DFT results

HSE06 predicts that vanadium (V, which isn't a vacancy) on Ti's site in Pb2ZrTiO6 [R3m] (remark: this method missed its lab check on levels) has a zero phonon line (hole capture at charge -1) of 2.22 eV, a relaxation energy (hole capture at charge -1) of 1.18 eV, a mean phonon energy (hole capture at charge -1) of 68 meV, a classical barrier to nonradiative capture (hole capture at charge -1) of 0.23 eV, an emission peak if radiative (hole capture at charge -1) of 1.04 eV and an emission width at 300 K (hole capture at charge -1) of 0.72 eV. r²SCAN gives the C-vacancy pair (C_N–V_N) in beta-Si3N4 (on the N site with 3 Si neighbours at a mean 1.73 Å and the N site with 3 Si neighbours at a mean 1.74 Å, net spin 0 μB at charge +2 and 1 μB at charge +1, in a metastable form at charge +1) (remark: one charge is never the lowest (negative U); this method missed its lab check) a transition level above valence band (+2/+1) of 0.71 eV and a transition level below conduction band (+2/+1) of 4.28 eV. HSE06 on r2SCAN geometries predicts that an O atom (bonded to 2 In and 2 Zn; 3.04 Å from the defect) at an O vacancy (charge 0; the missing O was bonded to 2 In and 2 Zn; nearest metals Zn at 1.4 Å, In at 1.8 Å, Zn at 1.9 Å, In at 2.5 Å and In at 3.5 Å) in amorphous mixed oxide of indium, gallium and zinc in the atomic proportions 2:1:3 (remark: such values missed their lab check; a learned potential made the glass) has a quadrupole coupling C_Q of ¹⁷O of 3.36 MHz. r2SCAN+rVV10 predicts that the band of the antisymmetric deformation of CH3 bonded to N (3 modes per cell) at the reacting site after the step SiMe3(NMe2) → SiMe3* + NMe2* on bare InAs(110) (1.6 nm² cell) (remark: not checked against measurements; the product may have lower forms) has an infrared intensity (per cell, field normal to the surface) of 2.9 km/mol. r2SCAN + one-dimensional multiphonon theory with HSE06 coupling predicts that a substitutional Cu impurity at the Hf site in zircon-type HfSiO4 (net spin 3 μB at charge 0 and 2 μB at charge -1) (remark: the same atoms are lower as another defect; the spin is unsure; from an extrapolated curve; near or past the s-wave limit, so it only shows fast capture; such values missed their lab check badly, and real capture can be far faster) has a direct multiphonon capture cross-section at 300 K (hole capture at charge -1) of 3e-14 cm². r2SCAN+rVV10 predicts that a shorted capacitor of tetragonal (P4mm) PbZr0.5Ti0.5O3 (001) between Ir(001) electrodes (17 cation planes thick, ending in (Zr,Ti)O2, ordered alloy, fcc Ir strained to fit the film, abrupt single-domain model) (remark: not checked against measurements; carriers spilled into the film in r2SCAN+rVV10, so barriers and fields reflect a pinned band edge, not the interface) has an out-of-plane polarization in the film's middle as a share of the bulk's of 90 %. r²SCAN predicts that the F-O pair (F off-centre on a vacant Ru site and interstitial O) in Ru [No. 194] (96-site supercell, 2.15 Å apart, sharing no host neighbours, F beside 3 Ru, O beside 3 Ru) has a shortest O-Ru distance of 1.94 Å. r²SCAN predicts that a Zn atom (bonded to 5 O; 3.71 Å from the defect) at an O vacancy holding two H (charge 0; as two H on metals; the missing O was bonded to 3 In; nearest metals In at 2.0 Å, In at 2.1 Å, In at 2.2 Å, In at 3.3 Å and Zn at 3.3 Å) in amorphous ternary oxide containing indium and zinc in a mole ratio of 5 to 1 (remark: not checked against measurements; a learned potential made the glass; with the core hole its sign may differ) has an initial-state Zn 1s binding-energy shift (relative to its element's mean in the defect-free film) of -0.26 eV and an initial-state Zn 1s binding-energy shift (relative to the same atom without the defect) of -0.07 eV. r2SCAN+rVV10 predicts that the reaction H(g) + CH3* → CH4(g) (abstraction by a radical) at a surface C atom at a step's edge on 4H-polytype SiC, (0001) surface with bilayer steps, remaining dangling bonds terminated by H (a neighbouring C bears H, 2.62 nm² cell) (remark: not checked against measurements) has an adsorption energy before reaction (negative if bound) of -0.10 eV, a reaction energy (from the separated reactants to the adsorbed products, before desorption) of -1.62 eV and a desorption energy of the gaseous product of 0.13 eV. PBEsol ΔSCF on r2SCAN+rVV10 geometries predicts that a C atom (in CH2; bonded to 2 H, and to F and Al of the surface) of reacted CH2 (turned into CH2F (with F from the slab, on Al)) on fluorinated α-Al2O3(0001) (15.3 bridging F/nm²) (coverage 0.73 per nm²) (remark: its lab check passed, but had no case like this; other products may be lower) has a core-level C 1s binding energy (from the vacuum level of the adsorbate-free surface, calibrated to one measured line) of 291.81 eV. r2SCAN+rVV10 gives Mg/Ti co-substituted wurtzite GaN with cation-site fractions of 8.33% Mg and 8.33% Ti ((0001) film at -2% biaxial strain, one quasi-random Ga40Mg4Ti4N48 cell) (remark: the same calculation in HSE06 missed its lab check) a calculated band gap (counting any defect levels) of 2.0 eV. HSE06 gives a substitutional Be impurity at the Li site in ferroelectric LiTaO3 (remark: a lower state may be missing; a further charge may be stable; this method missed its lab check) a highest stable charge of 1 e and a lowest stable charge of 0.00 e.